Simulation summary

Within RPBE, Ge at the Σ9 (221)[1-10] symmetric tilt grain boundary in fcc Cu (one solute atom per 0.77 nm²) (remark: the same calculation in r2SCAN missed its lab check) is found to have a solute segregation energy to the lowest-energy site from a substitutional site in bulk Cu (negative if bound) of -0.19 eV.